Calculated properties

| formula | case | theory | remark | result |
|---|---|---|---|---|
| the reaction Mo(CO)5* → Mo(CO)4* + CO* on Mo(111) | - | harmonic transition-state theory on rev-vdW-DF2 | this method missed its lab check on barriers | log10 of the forward rate constant in s⁻¹ at 200 °C 11.1; log10 of the forward rate constant in s⁻¹ at 300 °C 11.4; log10 of the forward rate constant in s⁻¹ at 400 °C 11.6; common logarithm of the rate constant of the back reaction in s⁻¹ per site, at 300 °C and unit coverages 2.7 |
| SiBr2Cl_ads → SiBr2_ads + Cl_ads on silicon-terminated TaSi2(10-12) | - | harmonic transition-state theory on rev-vdW-DF2 | this method missed its lab check on barriers | log10 of the forward rate constant in s⁻¹ at 200 °C 10.9; log10 of the forward rate constant in s⁻¹ at 300 °C 11.2; log10 of the forward rate constant in s⁻¹ at 400 °C 11.4; common logarithm of the rate constant of the back reaction in s⁻¹ per site, at 300 °C and unit coverages 9.7 |
| elementary step CH2NC* + O* → CHNC* + OH* on Ru(0001) | - | harmonic transition-state theory on rev-vdW-DF2 | this method missed its lab check on barriers | log₁₀(k1/s⁻¹), forward step, per site with θ = 1 for each adsorbed reactant, T = 200 °C -3.0; log₁₀(k1/s⁻¹), forward step, per site with θ = 1 for each adsorbed reactant, T = 300 °C -0.2; log₁₀(k1/s⁻¹), forward step, per site with θ = 1 for each adsorbed reactant, T = 400 °C 1.7; common logarithm of the rate constant of the back reaction in s⁻¹ per site, at 300 °C and unit coverages 4.7 |
| bond scission in SiH2CH3* yielding SiHCH3* + H* on hexagonal MoSi2(10-11) terminated by Si atoms | - | harmonic transition-state theory on rev-vdW-DF2 | this method missed its lab check on barriers | log10 of the forward rate constant in s⁻¹ at 200 °C 10.6; log10 of the forward rate constant in s⁻¹ at 300 °C 11.0; log10 of the forward rate constant in s⁻¹ at 400 °C 11.3; common logarithm of the rate constant of the back reaction in s⁻¹ per site, at 300 °C and unit coverages 6.5 |
| elementary step Al(C2H5)2* + TaBr5* → Al(C2H5)2Br* + TaBr4* on Al-terminated Al3Ta(110) | - | harmonic transition-state theory on RPBE//rev-vdW-DF2 | a lower minimum lies just before the saddle | log₁₀(k1/s⁻¹), forward step, per site with θ = 1 for each adsorbed reactant, T = 200 °C 8.9; log₁₀(k1/s⁻¹), forward step, per site with θ = 1 for each adsorbed reactant, T = 300 °C 9.3; log₁₀(k1/s⁻¹), forward step, per site with θ = 1 for each adsorbed reactant, T = 400 °C 9.6 |
| decomposition of surface-bound RhCl(CO)2 to surface-bound Rh(CO)2 and Cl on Rh(111) already carrying 3.0 Cl adatoms per nm² | 1.01 nm² of surface per periodic cell | harmonic transition-state theory on optB88-vdW//rev-vdW-DF2 | the same calculation in rev-vdW-DF2 missed its lab check on clean surfaces' barriers; may be too fast, as any rise to the separated fragments isn't counted | log10 of the forward rate constant in s⁻¹ at 200 °C 7.9; log10 of the forward rate constant in s⁻¹ at 300 °C 8.7; log10 of the forward rate constant in s⁻¹ at 400 °C 9.3; log10 of the unblocked reaction probability per gas-surface encounter at 300 °C (no blocking by the layer) 0.0 |
| the reaction SiH3N(C(CH3)(NCH(CH3)2))(CH(CH3)2)* → SiH2N(C(CH3)(NCH(CH3)2))(CH(CH3)2)* + H* on Co/Si-terminated CoSi(100) | - | harmonic transition-state theory on r²SCAN+rVV10//rev-vdW-DF2 | the same calculation in rev-vdW-DF2 missed its lab check on barriers; it probably has a faster way to split; the slab's lower magnetic state isn't used | log10 of the forward rate constant in s⁻¹ at 200 °C 7.7; log10 of the forward rate constant in s⁻¹ at 300 °C 8.7; log10 of the forward rate constant in s⁻¹ at 400 °C 9.4; common logarithm of the rate constant of the back reaction in s⁻¹ per site, at 300 °C and unit coverages 7.2; log10 of the reaction probability per incident gas molecule at 300 °C 0.0 |
| TiH(CH3)Cl2_ads → Ti(CH3)Cl2_ads + H_ads on aluminum-terminated Al3Ti(110) | - | harmonic transition-state theory on RPBE//rev-vdW-DF2 | - | log10 of the forward rate constant in s⁻¹ at 200 °C 6.3; log10 of the forward rate constant in s⁻¹ at 300 °C 7.6; log10 of the forward rate constant in s⁻¹ at 400 °C 8.6; common logarithm of the rate constant of the back reaction in s⁻¹ per site, at 300 °C and unit coverages 10.6 |
| B–I bond scission of BI* to B* + I* over Cu(111) | - | harmonic transition-state theory on rev-vdW-DF2 | this method missed its lab check on barriers | log10 of the forward rate constant in s⁻¹ at 200 °C 5.2; log10 of the forward rate constant in s⁻¹ at 300 °C 6.4; log10 of the forward rate constant in s⁻¹ at 400 °C 7.3; common logarithm of the rate constant of the back reaction in s⁻¹ per site, at 300 °C and unit coverages 9.1 |
| the reaction CH2NH* → CH2* + NH* on Ni/Si-terminated NiSi(010) (axes b < a < c) | - | harmonic transition-state theory on RPBE//rev-vdW-DF2 | - | log10 of the forward rate constant in s⁻¹ at 200 °C -3.7; log10 of the forward rate constant in s⁻¹ at 300 °C -0.6; log10 of the forward rate constant in s⁻¹ at 400 °C 1.6; common logarithm of the rate constant of the back reaction in s⁻¹ per site, at 300 °C and unit coverages -6.2; log10 of the reaction probability per incident gas molecule at 300 °C -4.3 |
| reaction TiI* + H* → Ti* + HI* on Al-terminated γ-TiAl(110) | - | harmonic transition-state theory on rev-vdW-DF2 | this method missed its lab check on barriers; no saddle was found on the path | log₁₀(k1/s⁻¹), forward step, per site with θ = 1 for each adsorbed reactant, T = 200 °C -13.3; log₁₀(k1/s⁻¹), forward step, per site with θ = 1 for each adsorbed reactant, T = 300 °C -8.4; log₁₀(k1/s⁻¹), forward step, per site with θ = 1 for each adsorbed reactant, T = 400 °C -4.9 |
| ε-TaN(10-11) surface reaction TaF5(ad) + H(ad) → TaF4(ad) + HF(ad) (N termination) | - | harmonic transition-state theory on r²SCAN+rVV10//rev-vdW-DF2 | the same calculation in rev-vdW-DF2 missed its lab check on barriers; a lower path, on which other bonds change too, may exist; only an estimate, as no saddle converged; a reactant or product has no intact minimum | log₁₀(k1/s⁻¹), forward step, per site with θ = 1 for each adsorbed reactant, T = 200 °C -18.8; log₁₀(k1/s⁻¹), forward step, per site with θ = 1 for each adsorbed reactant, T = 300 °C -13.1; log₁₀(k1/s⁻¹), forward step, per site with θ = 1 for each adsorbed reactant, T = 400 °C -9.1 |
| surface reaction AlClI3_ads → AlI3_ads + Cl_ads on NiAl(110), Al/Ni termination | - | harmonic transition-state theory on r²SCAN+rVV10//rev-vdW-DF2 | the same calculation in rev-vdW-DF2 missed its lab check on barriers; an adsorbate has partly split; no saddle was found on the path | log10 of the forward rate constant in s⁻¹ at 200 °C 6.0; log10 of the forward rate constant in s⁻¹ at 300 °C 7.4; log10 of the forward rate constant in s⁻¹ at 400 °C 8.3 |
| the reaction SiClF3* → SiClF2* + F* on Si-terminated C49-TiSi2(021) (axes a < c < b) | - | harmonic transition-state theory on RPBE//rev-vdW-DF2 | DFT didn't follow the whole path; the reactant is unbound in this method, so this means little | log10 of the forward rate constant in s⁻¹ at 200 °C 2.8; log10 of the forward rate constant in s⁻¹ at 300 °C 4.3; log10 of the forward rate constant in s⁻¹ at 400 °C 5.4 |
| elementary step cyclo[CH2CH2CH2CH2CH]* → cyclo[CH2CH2CH2CHCH]* + H* on the Ir(111) surface | - | harmonic transition-state theory on RPBE//rev-vdW-DF2 | - | log10 of the forward rate constant in s⁻¹ at 200 °C 9.6; log10 of the forward rate constant in s⁻¹ at 300 °C 10.2; log10 of the forward rate constant in s⁻¹ at 400 °C 10.7; common logarithm of the rate constant of the back reaction in s⁻¹ per site, at 300 °C and unit coverages 7.0 |
| elementary step AlH2(CH3)* → AlH2* + CH3* on IrAl(110) with mixed Al/Ir termination | - | harmonic transition-state theory on RPBE//rev-vdW-DF2 | a bond is so stretched that an adsorbate may be little more than its pieces; the barrier may be far too high, as the path may not begin at the reactant's lowest pose | log10 of the forward rate constant in s⁻¹ at 200 °C -5.6; log10 of the forward rate constant in s⁻¹ at 300 °C -2.6; log10 of the forward rate constant in s⁻¹ at 400 °C -0.5; common logarithm of the rate constant of the back reaction in s⁻¹ per site, at 300 °C and unit coverages 5.1 |
| elementary step *HCl → *Cl + *H on the Al/Rh-terminated (110) surface of RhAl | - | harmonic transition-state theory on RPBE//rev-vdW-DF2 | - | log10 of the forward rate constant in s⁻¹ at 200 °C 10.1; log10 of the forward rate constant in s⁻¹ at 300 °C 10.5; log10 of the forward rate constant in s⁻¹ at 400 °C 10.7; common logarithm of the rate constant of the back reaction in s⁻¹ per site, at 300 °C and unit coverages 1.7; log10 of the reaction probability per incident gas molecule at 300 °C -3.4 |
| reaction CoH(tmeda)Cl* → Co(tmeda)Cl* + H* on Al/Co-terminated CoAl(110) | tmeda: tetramethylethylenediamine | harmonic transition-state theory on rev-vdW-DF2 | this method missed its lab check on barriers; the program warned about an electronic state | log10 of the forward rate constant in s⁻¹ at 200 °C 10.0; log10 of the forward rate constant in s⁻¹ at 300 °C 10.5; log10 of the forward rate constant in s⁻¹ at 400 °C 10.9 |
| the reaction AlCl3* → AlCl2* + Cl* on W(110) | - | harmonic transition-state theory on optB88-vdW//rev-vdW-DF2 | the same calculation in rev-vdW-DF2 missed its lab check on barriers; it probably has a faster way to split | log10 of the forward rate constant in s⁻¹ at 200 °C 12.0; log10 of the forward rate constant in s⁻¹ at 300 °C 12.1; log10 of the forward rate constant in s⁻¹ at 400 °C 12.2; log10 of the reaction probability per incident gas molecule at 300 °C 0.0 |
| RuCl* dissociation to Ru* and Cl* on the Al-terminated RuAl(100) surface | - | harmonic transition-state theory on rev-vdW-DF2 | this method missed its lab check on barriers | log10 of the forward rate constant in s⁻¹ at 200 °C 6.5; log10 of the forward rate constant in s⁻¹ at 300 °C 7.5; log10 of the forward rate constant in s⁻¹ at 400 °C 8.3; common logarithm of the rate constant of the back reaction in s⁻¹ per site, at 300 °C and unit coverages 8.0 |
| scission of surface-bound CCH2OH into surface-bound CH2C and OH on Co(0001) | - | harmonic transition-state theory on r²SCAN+rVV10//rev-vdW-DF2 | the same calculation in rev-vdW-DF2 missed its lab check on barriers | log10 of the forward rate constant in s⁻¹ at 200 °C 7.6; log10 of the forward rate constant in s⁻¹ at 300 °C 8.4; log10 of the forward rate constant in s⁻¹ at 400 °C 9.0; common logarithm of the rate constant of the back reaction in s⁻¹ per site, at 300 °C and unit coverages -1.8 |
| surface reaction Mo(NH)Br(ads) → Mo(NH)(ads) + Br(ads) on the Mo/N-terminated (001) plane of β-Mo2N | - | harmonic transition-state theory on RPBE//rev-vdW-DF2 | the saddle has no imaginary mode on a rigid slab; the program warned about an electronic state | log10 of the forward rate constant in s⁻¹ at 200 °C 4.2; log10 of the forward rate constant in s⁻¹ at 300 °C 5.7; log10 of the forward rate constant in s⁻¹ at 400 °C 6.8 |
| elementary step cyclo[CCH2CHCHCHCHCH2CH]* ⟶ cyclo[CCH2CHCHCHCHCHCH]* + H* on the Al-terminated (001) facet of θ-phase CuAl2 | - | harmonic transition-state theory on optB88-vdW//rev-vdW-DF2 | the same calculation in rev-vdW-DF2 missed its lab check on barriers | log10 of the forward rate constant in s⁻¹ at 200 °C 3.2; log10 of the forward rate constant in s⁻¹ at 300 °C 4.8; log10 of the forward rate constant in s⁻¹ at 400 °C 6.0; common logarithm of the rate constant of the back reaction in s⁻¹ per site, at 300 °C and unit coverages 4.8 |
| decomposition of surface-bound CH2C(CH)OH to surface-bound CH2C(CH)O and hydrogen adatom on Ni(111) | - | harmonic transition-state theory on optB88-vdW//rev-vdW-DF2 | the same calculation in rev-vdW-DF2 missed its lab check on barriers | log10 of the forward rate constant in s⁻¹ at 200 °C 4.4; log10 of the forward rate constant in s⁻¹ at 300 °C 5.9; log10 of the forward rate constant in s⁻¹ at 400 °C 7.0; common logarithm of the rate constant of the back reaction in s⁻¹ per site, at 300 °C and unit coverages 5.9 |